Simulation summary

ZrTe2 in R-3m, sheet, 1 layer by HSE06+D3(BJ) -> work function φ 4.88 eV
Y2O2BrI in P4mm by rVV10 -> Hill shear modulus 24.87 GPa, polycrystalline Young's modulus (Hill) 61.51 GPa, C11 134.3 GPa, C12 32.61 GPa, C13 17.44 GPa